{"formula": "CuAuS₄", "sg": "P2/c", "xc": "DFT (r2SCAN)", "density of states effective mass for electrons [mₑ]": 0.64, "effective conduction band density of states (300 K) [cm⁻³]": 1.3e+19, "energy of the next conduction band above the lowest one [eV]": 0.07, "hole effective mass m_h* [mₑ]": 0.55, "DOS effective mass m*_DOS (holes) [mₑ]": 0.84, "effective density of states in the valence band at room temperature [cm⁻³]": 1.9e+19}